{"formula": "solid Cr(C6H9)(C5H5)(CO)2 (C6H9 has SMILES C1=CCCC[CH-]1)", "case": "molecular crystal, space group P21/c, 4 formula units per primitive cell", "xc": "PBE0-D4//rev-vdW-DF2", "remark": "the same calculation in rev-vdW-DF2 missed its lab check on differences between like compounds; melting and decomposition are ignored; this method overstates metal-organics' vapor pressures, on average over tenfold", "log₁₀[p_vap(25 °C)/Pa]": 0.9, "log₁₀[p_vap(50 °C)/Pa]": 2.1, "log₁₀[p_vap(100 °C)/Pa]": 3.9, "log₁₀[p_vap(150 °C)/Pa]": 5.3, "temperature for a sublimation pressure of 1 Torr [K]": 325}
{"formula": "solid Mo(dmamp)2(NtBu)2", "case": "molecular solid, P1̄, 2 f.u. per primitive cell, assumed isostructural with the tungsten analogue", "xc": "PBE0-D4//rev-vdW-DF2", "remark": "the same calculation in rev-vdW-DF2 missed its lab check on differences between like compounds; melting and decomposition are ignored; this method overstates metal-organics' vapor pressures, on average over tenfold", "log₁₀[p_vap(25 °C)/Pa]": 0.5, "log₁₀[p_vap(100 °C)/Pa]": 4.1, "log₁₀[p_vap(150 °C)/Pa]": 5.7, "log₁₀[p_vap(200 °C)/Pa]": 7.0, "temperature for a sublimation pressure of 1 Torr [K]": 328}
{"formula": "solid Pd(C7H5O2)2 (C7H5O2 has SMILES O=c1cccccc1[O-])", "case": "molecular crystal, SG P21/c, 4 f.u./primitive cell", "xc": "r²SCAN-D4//rev-vdW-DF2", "remark": "the same calculation in rev-vdW-DF2 missed its lab check on differences between like compounds; melting and decomposition are ignored; this method overstates metal-organics' vapor pressures, on average over tenfold", "log₁₀[p_vap(25 °C)/Pa]": -9.9, "log₁₀[p_vap(225 °C)/Pa]": 0.6, "log₁₀[p_vap(275 °C)/Pa]": 2.0, "log₁₀[p_vap(325 °C)/Pa]": 3.2, "temperature for a sublimation pressure of 1 Torr [K]": 553}
{"formula": "solid Cu(tfac)2", "case": "molecular crystal, space group P-1, 1 formula unit per primitive cell", "xc": "PBE0-D4//rev-vdW-DF2", "remark": "the same calculation in rev-vdW-DF2 missed its lab check on differences between like compounds; melting and decomposition are ignored; this method overstates metal-organics' vapor pressures, on average over tenfold; a very soft mode may overstate the entropy and pressure", "log₁₀[p_vap(25 °C)/Pa]": -1.7, "log₁₀[p_vap(75 °C)/Pa]": 1.2}
{"formula": "solid Hg(SiMe3)2", "case": "molecular crystal, space group Ccce, 4 formula units per primitive cell", "xc": "r²SCAN-D4//rev-vdW-DF2", "remark": "the same calculation in rev-vdW-DF2 missed its lab check on differences between like compounds; melting and decomposition are ignored; this method overstates metal-organics' vapor pressures, on average over tenfold; a very soft mode may overstate the entropy and pressure", "log₁₀[p_vap(25 °C)/Pa]": 1.0, "log₁₀[p_vap(75 °C)/Pa]": 3.1, "log₁₀[p_vap(125 °C)/Pa]": 4.6, "temperature for a sublimation pressure of 1 Torr [K]": 324}
{"formula": "solid Ca(C9H10BN6)2 (C9H10BN6 has SMILES c1cnn([BH-](n2cccn2)n2cccn2)c1)", "case": "molecular crystal, space group P21/c, 4 formula units per primitive cell, hypothetical packing copied from the Sr analogue", "xc": "r²SCAN-D4//rev-vdW-DF2", "remark": "the same calculation in rev-vdW-DF2 missed its lab check on differences between like compounds; melting and decomposition are ignored; this method overstates metal-organics' vapor pressures, on average over tenfold", "log₁₀[p_vap(25 °C)/Pa]": -6.3, "log₁₀[p_vap(125 °C)/Pa]": 0.1, "log₁₀[p_vap(175 °C)/Pa]": 2.3, "log₁₀[p_vap(225 °C)/Pa]": 4.0, "temperature for a sublimation pressure of 1 Torr [K]": 444}
{"formula": "solid Cu(thd)2", "case": "molecular crystal, SG P21/c, 2 f.u./primitive cell", "xc": "r²SCAN-D4//rev-vdW-DF2", "remark": "the same calculation in rev-vdW-DF2 missed its lab check on differences between like compounds; melting and decomposition are ignored; this method overstates metal-organics' vapor pressures, on average over tenfold; a very soft mode may overstate the entropy and pressure", "log₁₀[p_vap(125 °C)/Pa]": 1.7, "log₁₀[p_vap(175 °C)/Pa]": 3.6, "log₁₀[p_vap(225 °C)/Pa]": 5.1}